Calculated properties

When an ordered monolayer of the carboxylic acid C9H18O2 (R-COOH → RCOO* + ½ H2, R = octyl) on bare Cu(111) surface (surface density 3.64 molecules per nm², 1 in each cell) is calculated with BEEF-vdW on rev-vdW-DF2 geometries (remark: not checked against measurements), the energy of reaction per attached molecule starting from the unfunctionalised substrate and the gas (negative if downhill) is -0.93 eV and the substrate workfunction (WF) before SAM deposition is 4.99 eV. We ran r2SCAN+rVV10 on rev-vdW-DF2 geometries on an ordered monolayer of the phosphonic acid C10H6F17O3P (R-PO(OH)2 → RPO3H* + H*, R = 1H,1H,2H,2H-perfluorodecyl, H* on a surface anion) on pristine α-Al<sub>2</sub>O<sub>3</sub>(0001) (surface density 3.41 molecules per nm², 2 in each cell) (remark: not checked against measurements; protons moved, so the layer isn't quite the equation's product; includes a rearrangement of the surface) and found that its energy of reaction per attached molecule starting from the unfunctionalised substrate and the gas (negative if downhill) is -4.57 eV.